First-principles data

* clean W(110) surface, reaction Mo(CO)6 → Mo(CO)5* + CO* at a full inhibitor layer of 1,2,4-triazole (bound by triazole → C2H3N3*; 2.7 per nm²), less one molecule per cell,, 1.48 nm² of surface per supercell: r2SCAN+rVV10 (remark: not checked against measurements; an unconfirmed saddle) ΔE_TS (vs. separated reactants) -4.51 eV, activation barrier from the adsorbed state 0.66 eV, change in transition-state energy on inhibition, inhibited minus uninhibited, most favourable site on each surface 1.09 eV